| Formula | Space group | Case | Functional | Remark | Result |
|---|---|---|---|---|---|
| reaction MoO2(acac)2* → MoO2(CH3C(O)CC(CH3)O)(acac)* + H* on Mo(110) precovered with 9.1 NH per nm² | - | 1.75 nm² cell, acac: acetylacetonate | harmonic transition-state theory on rev-vdW-DF2 | this method missed its lab check on clean surfaces' barriers; the layer has a lower arrangement that the search missed; the layer rearranges into a higher form than its reference, and a lower one may exist; any barrier to entering the layer is left out; may be too fast, as any rise to the separated fragments isn't counted | log10 of the reaction probability per collision from the gas (300 °C, if the layer doesn't block it) 0.0 |
| non-crystalline SiO2 with 1 mol of OH per 6 mol of Si (simulation cell Si36O75H6) | - | reaction Si-OH + CH3OH → Si-OCH3 + H2O of one molecule with one Si-OH bond, at a representative 1.61 Å Si–O bond, with the attacked Si coordinated by 4 O, and the leaving O by 1 H and 1 Si at 127° to that bond | rev-vdW-DF2 on r²SCAN+rVV10 geometries | not checked against measurements; the glass is a bond-switching model | energy of the molecule beside the bond before it reacts (relative to the free gas and the empty glass) -0.42 eV |
| fcc Cu Σ7(321)[-111] symmetric tilt GB with W solute | - | 1.05 at/nm² of solute | r2SCAN | this method missed its lab check | segregation energy from its most stable site in bulk Cu (negative if bound) (most stable site) -0.53 eV |
| tetragonal ordered Ga0.5Al0.5Sb | P-4m2 | Zn interstitial, atomically ordered alloy | r²SCAN+rVV10 | this charge state isn't settled | Bader charge of the Zn atom (defect charge +2) 0.25 e; Bader charge of the Zn atom (defect charge 0) -0.12 e |
| a-InZnO (In:Zn = 1:5) | - | O atom (bonded to 1 In and 3 Zn; 3.74 Å from the defect) at interstitial H (charge +1; as a hydroxyl; nearest metals Zn at 2.4 Å, Zn at 2.4 Å, Zn at 2.5 Å, In at 2.7 Å and Zn at 2.7 Å) | r2SCAN | such values missed their lab check; a learned potential made the glass | quadrupole coupling C_Q of ¹⁷O -2.38 MHz; field-gradient asymmetry η 0.25 |
| Ir(CH2CHCH2)(CO)3_ads → Ir(CH2CHCH2)(CO)2_ads + CO_ads on the Ir(111) slab (areal density of preadsorbed CO = 5.6 nm⁻²) | - | in-plane cell area 1.61 nm² | harmonic transition-state theory on optB88-vdW//rev-vdW-DF2 | the same calculation in rev-vdW-DF2 missed its lab check on clean surfaces' barriers; a bond is so stretched that an adsorbate may be little more than its pieces; a ligand is bound by another atom than usual; an adsorbed state may be short-lived; the barrier may be far too high, as the path may not begin at the reactant's lowest pose; may be too fast, as any rise to the separated fragments isn't counted | log10 of the forward rate constant in s⁻¹ (200 °C) 4.1; log10 of the forward rate constant in s⁻¹ (300 °C) 5.7; log10 of the forward rate constant in s⁻¹ (400 °C) 6.8 |
| ZnO | - | Cu substituting for Zn paired with a missing Zn atom, M_tot = 3 μ_B at q = 0, M_tot = 2 μ_B at q = -1 | HSE06 | a lower electronic state was found; such values missed their lab check | relaxation energy (charge 0, from the geometry of charge -1) 0.57 eV; Huang Rhys factor (charge 0, from the geometry of charge -1) 18; effective phonon energy (charge 0, along the 0/-1 configuration coordinate) 24 meV; relaxation energy (charge -1, from the geometry of charge 0) 0.87 eV; Huang Rhys factor (charge -1, from the geometry of charge 0) 25; effective phonon energy (charge -1, along the 0/-1 configuration coordinate) 31 meV |
| GaAs | - | Ti interstitial, charge +2, spin 1, about C3v symmetry, nucleus: Ti with 4 Ga at 2.66 to 2.71 Å and 6 As at 2.79 to 2.87 Å, part of the defect and with the most spin | PBEsol on HSE06 geometries | transition-metal guests' couplings missed their lab check; much of the isotropic part may be the PAW potential's error; the orbital term is left out, and may be large | isotropic ⁴⁷Ti hyperfine coupling a 17.2 MHz |
| clean Ru(0001) | - | Cl atom (bonded to 3 Ru of the surface; one of 2 alike) of reacted WCl6 (split into Cl4W (on Ru) and 2 × Cl (on Ru)), coverage 0.99 × 10¹⁴ cm⁻² | r²SCAN on r²SCAN+rVV10 geometries | other products may be lower | Bader charge of Cl (ground state) -0.46 e; Bader charge of Cl (with the core hole, counting its charge) -0.01 e; adsorbate's gain of Bader electrons with the core hole (which overstates the charge transfer) 0.67; range of the initial-state Cl 2p3/2 shifts over the like atoms (highest less lowest) 0.06 eV |
| CH2F2 on Rh(100) | - | - | rev-vdW-DF2 | this method missed its lab check | adsorption energy (negative if bound) -0.22 eV; formation energy (against HF(g), CH4(g) and H2(g)) 1.48 eV |
| La_Si defect near the polar-face SiO2/4H-SiC interface | - | 4H-SiC(000-1)/SiO2, C face, interface 2, 0.9 Å inside the SiC, site coordination 4 C | TASK | one site in one model; one charge is only metastable; includes a wider rearrangement of the stack; not converged with the cell's size | transition level above valence band of 4H-SiC (-1/-2) 3.23 eV |
| amorphous In-Ga-Zn-O (In:Ga:Zn = 2:1:1) | - | O atom (bonded to 1 In and 2 Ga; 3.47 Å from the defect) at an O vacancy with one H 3.7 Å away (charge -1; as H on metal; the missing O was bonded to 1 In, 1 Ga and 1 Zn; the metals nearest to the vacant site are In at 2.2 Å, In at 2.6 Å, Ga at 3.3 Å, Zn at 3.6 Å and Ga at 3.8 Å) | LAK on r²SCAN geometries | such values missed their lab check; a learned potential made the glass; it may ionize in a larger cell; metals trap two of the electrons, and in HSE06 such forms are almost never as stable as charge +1; includes a lasting rearrangement of the glass | quadrupole coupling C_Q of ¹⁷O 5.50 MHz |
| orthorhombic HfO2 | Pca2_1 | O interstitial paired with an O interstitial, charge +1, spin 1/2, about C1 symmetry, nucleus: O with 1 O at 1.32 Å and 3 Hf at 2.15 to 2.80 Å, part of the defect, 1.32 Å from the atom with the most spin | DD-PBE0 on HSE06 geometries | this charge is never the stable one; the electron may be partly the host's own | isotropic ¹⁷O hyperfine coupling a -27.2 MHz; axial ¹⁷O hyperfine coupling b (A∥ = a + 2b) -57.5 MHz; quadrupole coupling eQVzz/h of ¹⁷O -15.0 MHz; net spin on the atom (in its Voronoi cell) 0.312 electrons |
| amorphous In-Ga-Zn-O (In:Ga:Zn = 3:1:1) | - | In atom (bonded to 6 O at 2.12 to 2.32 Å), quenched structure 5, no defects | LAK on r²SCAN geometries | such values missed their lab check, which had only other elements; a learned potential made the glass | quadrupole coupling C_Q of ¹¹⁵In 128 MHz |
| clean Si(001)-(2×1) surface | - | reaction PH2C(CH3)3(g) → PHC(CH3)3* + H* (dissociative adsorption) at facing atoms of two dimer rows (bare Si and bare Si), A = 2.36 nm² per surface cell | r²SCAN+rVV10 | a state with two lone dangling bonds may have a lower, spin-polarized form | zero-point correction to the reaction energy (from the separated reactants to the product) 0.01 eV |
| cassiterite (SnO2) | - | In substituting for Sn paired with In substituting for Sn, charge +1, spin 3/2, about C1 symmetry, nucleus: Sn with 6 O at 2.01 to 2.17 Å, 3.79 Å from the atom with the most spin | r²SCAN on HSE06 geometries | a lower, rearranged state exists; a state with opposed spins is lower; the ground state is unsure; the isotropic part lacks core polarization | isotropic ¹¹⁹Sn hyperfine coupling a 45.2 MHz; axial ¹¹⁹Sn hyperfine coupling b (A∥ = a + 2b) 1.70 MHz |
| diamond-cubic Ge | Fd-3m | Fe on Ge's site, in its lowest form at each charge | DD-r²SCAN | - | lowest principal value of the elastic dipole (positive if it expands the crystal) (charge -2, Fermi level at the valence band top) 0.7 eV; middle principal value of the elastic dipole (positive if it expands the crystal) (charge -2, Fermi level at the valence band top) 0.7 eV; highest principal value of the elastic dipole (positive if it expands the crystal) (charge -2, Fermi level at the valence band top) 2.4 eV |
| a-GaZnO (Ga:Zn = 1:2) | - | O atom (bonded to 1 Ga and 3 Zn; 2.87 Å from the defect) at an O vacancy holding one H (charge +1; as H on metal; the missing O was bonded to 1 Ga and 3 Zn; nearest metals Ga at 1.8 Å, Zn at 2.0 Å, Zn at 2.3 Å, Zn at 3.1 Å and Ga at 3.4 Å) | HSE06 on r²SCAN geometries | such values missed their lab check; a learned potential made the glass; includes a lasting rearrangement of the glass | quadrupole coupling C_Q of ¹⁷O -3.04 MHz |
| cubic Ag | Fm-3m | N hopping between interstitial positions, at the highest-energy saddle point for 3D diffusion, N coordinated by 4 Ag | r2SCAN | rough, from a coarse k-mesh | relaxation volume 11.0 Å³ |
| clean AlAs(110) | - | reaction Si2H6(g) → SiH3* + SiH3* (dissociative adsorption; SiH3 goes to the Al atom and SiH3 to the As atom) at two bonded surface atoms (bare Al and bare As), 1.36 nm² cell | HSE06-D3(BJ)//r²SCAN+rVV10 | its k-points omit Γ, so the gap may be too wide | computed gap of the thin slab with its surface states (before the step) 2.20 eV; highest occupied level of the slab (before the step, relative to vacuum) -6.00 eV; lowest unoccupied level of the slab (before the step, relative to vacuum) -3.81 eV; computed gap of the thin slab with its surface states (at the transition state) 1.84 eV; computed gap of the thin slab with its surface states (with the products adsorbed) 2.29 eV |
| the gas-phase protolysis Ta(CH3)3Cl2 + N2H4 → Ta(NH2NH)(CH3)2Cl2 + CH4 | - | - | PW6B95-D3(BJ)//ωB97X-D3(BJ) | the same calculation in ωB97M-V missed its lab check on transition metals' reaction enthalpies | reaction enthalpy at 298 K -161.9 kJ/mol |
| tetragonal Ti2N | P4_2/mnm | Zn in solid solution, chemical potentials bounded by the elemental phases or spontaneous vacancy formation, competing compounds not considered | PBEsol on r²SCAN geometries | not checked against measurements | equilibrium activation energy of diffusion as an interstitial, from its most stable site (Ti-rich) 0.74 eV; equilibrium activation energy of diffusion as an interstitial, from its most stable site (N-rich) 2.91 eV |
| product complex for the gas-phase ligand-exchange reaction ZrCl4 + In(CH3)3 → Zr(CH3)Cl3 + In(CH3)2Cl | - | singlet spin state | ωB97X-D3(BJ) | - | entropy at 298 K and 1 bar relative to the separated reactants -158.6 J/(mol K); Cl-In distance (additional bond between the two reactants) 2.59 Å; Cl-In Mayer bond order (additional bond between the two reactants) 0.40; total Hirshfeld charge on the first reactant's atoms -0.16 e |
| the reaction CH3N(CH3)CH2CH* → CH3N(CH3)CHCH* + H* on Al-terminated NiAl(100) | - | - | harmonic transition-state theory on rev-vdW-DF2 | this method missed its lab check on barriers | log10 of the forward rate constant in s⁻¹ (200 °C) 5.4; log10 of the forward rate constant in s⁻¹ (300 °C) 6.8; log10 of the forward rate constant in s⁻¹ (400 °C) 7.8; log10 of the backward rate constant in s⁻¹ (300 °C, per site at unit coverages) 2.2 |
| MgO | - | B substituting for Mg paired with a missing O atom, charge +1, atom: O with 1 B at 1.43 Å and 4 Mg at 2.15 to 2.25 Å, 1.4 Å from the defect | r²SCAN ΔSCF | such values missed their lab check | core-level O 1s binding-energy shift (relative to the perfect crystal) 1.92 eV; initial-state part of the O 1s shift (relative to the perfect crystal) 2.09 eV; final-state (screening) part of the O 1s shift (relative to the perfect crystal) -0.17 eV |
| orthorhombic TiSi2 | Cmcm | free-standing (010) nanofilm (thickness 4.28 nm), 31 atomic planes, Si termination top and bottom, bulk-truncated d12(Si–Ti) = 1.99 Å, 300 K, I ∥ [001] | RPBE on rescaled r²SCAN geometries | not checked against measurements | ballistic conductance per width 22.3 G₀/nm; ballistic conductance per cross-sectional area 0.400 ×10¹⁵ S/m²; ratio to the bulk's ballistic conductance per area 1.09; ratio to the bulk's conductivity (at the same constant relaxation time) 0.985 |
| a-GaZnO (Ga:Zn = 5:1) | - | O atom (bonded to 2 Ga and 1 Zn; 2.80 Å from the defect) at an O vacancy holding one H (charge +1; as H on metal; the missing O was bonded to 3 Ga; nearest metals Ga at 1.7 Å, Ga at 2.3 Å, Ga at 2.5 Å, Ga at 2.9 Å and Ga at 3.3 Å) | LAK on r²SCAN geometries | such values missed their lab check; a learned potential made the glass | quadrupole coupling C_Q of ¹⁷O 4.71 MHz |
| a-InGaO (In:Ga = 1:1) | - | In atom (bonded to 6 O; 2.65 Å from the defect) at interstitial H (charge +1; as a hydroxyl; nearest metals Ga at 2.5 Å, In at 2.7 Å, In at 2.7 Å, Ga at 2.8 Å and In at 3.1 Å) | r2SCAN | such values missed their lab check, which had only other elements; a learned potential made the glass | quadrupole coupling C_Q of ¹¹⁵In 201 MHz; field-gradient asymmetry η 0.79 |
| SnS-structured SnS in the monolayer limit | - | at +2% strain along the zigzag axis with the other axis held, in a form that is relaxed from a start with the two planes slid opposite ways, and the metals close together between the chalcogens, on the polar form's lattice | r²SCAN+rVV10 | not checked against measurements | energy relative to the polar form 392.41 meV per 4-atom cell |
| a free-standing (110) film of 10 cation layers cut from rock salt (Fm-3m) GaN | - | 2×2 cell, with 5 H2O taken up on each face per 50 Å² cell | r²SCAN+rVV10 | not checked against measurements | mean cation Bader charge in cation layer 1 (counted from the surface, mean of both faces) 1.81 e; mean cation Bader charge in cation layer 2 (counted from the surface, mean of both faces) 1.78 e; mean cation Bader charge in cation layer 3 (counted from the surface, mean of both faces) 1.74 e; mean cation Bader charge in cation layer 4 (counted from the surface, mean of both faces) 1.73 e; mean cation Bader charge in cation layer 5 (counted from the surface, mean of both faces) 1.73 e |
| non-crystalline GeSe2 | - | one H2 molecule, at the bottleneck of one simulation cell, centered 2.21 Å from the nearest atom of the unperturbed glass, shortest guest–host contact H···Se 2.72 Å | r²SCAN+rVV10 | a learned potential made the glass | length of the hop over the barrier 4.4 Å; largest net move of an atom of the glass in the hop over the barrier 0.5 Å; barrier of that single hop from its shallower side (at coarser settings) 0.24 eV; barrier of that single hop from its deeper side (at coarser settings) 0.29 eV |
| AlN(0001):NH2(0.75 ML)+NH3(0.25 ML) on top Al atoms | - | one impact of a neutral 50 eV Ar atom, normally incident, straight-line path 0.88 Å from one H at a height of 0.5 Å above the top and 0.77 Å from a second H at a height of 0.3 Å above the top, Ts = 0 K, depth positive into the host from its highest atom, negative above | r²SCAN molecular dynamics | one trajectory, not a mean | kinetic energy of the projectile (at 0.8 fs) 50.02 eV; kinetic energy of the projectile (at 5 fs) 49.75 eV; kinetic energy of the projectile (at 9.2 fs) 47.20 eV; kinetic energy of the projectile (at 13.5 fs) 34.96 eV; kinetic energy of the projectile (at 14.4 fs) 31.21 eV; kinetic energy of the projectile (at 19.3 fs) 16.21 eV |